Simulation summary

r2SCAN predicts that BaAuInO4 [P2/c] has an E_f of -1.5 eV atom⁻¹.
r2SCAN gives trigonal Cu5AlO4 [P-3m1] an E_f of -1.1 eV atom⁻¹.
r2SCAN predicts that triclinic SrTiO2(TeO3) [P-1] has an E_f of -2.5 eV atom⁻¹.
r2SCAN gives WMo2N [P21/m] an E_f of -0.2 eV atom⁻¹.
r2SCAN predicts that Ti6Ge [P63/m] has an E_f of -0.2 eV atom⁻¹.
r²SCAN+rVV10 predicts that monoclinic Y2ZrN2S2 [P21/m] has an E_f of -2.2 eV atom⁻¹.
r2SCAN gives PdO [Fm-3m] an E_f of -0.2 eV atom⁻¹. Experiment gives PdO (P42/mmc) a formation enthalpy of -112.6 kJ/mol (298 K).
r²SCAN+rVV10 gives CuTiS2 [Pmn21] an E_f of -1.1 eV atom⁻¹.